crystal; system; functional; remark; Δ(2γ_int) per solute atom in the Rice-Wang model, solute at its most stable site on either fracture surface (negative = embrittling) [eV]
V at the Σ11 (113)[1-10] symmetric tilt grain boundary in fcc Cu; one solute atom per 0.85 nm²; GGA-PBEsol; only its sign in r2SCAN was checked against measurements; -0.06